Formula, Space group, Case, Method, Remark, Formation energy [eV per atom]
HfTi3C2N2, Pmm2, -, PBEsol, -, -1.47
CrWN2, P-6m2, -, SCAN, not the ground state; doubtful: it includes the strain energy of another functional's geometry, -0.35
Pt3Se4Te2, P-3m1, "P-3m1-type order, 33% pairs of dissimilar atoms", SevenNet-0 (machine-learned potential), doubtful: it includes the strain energy of another functional's geometry, -0.36
NaSc2FeO6, R-3, -, r2SCAN, -, -2.56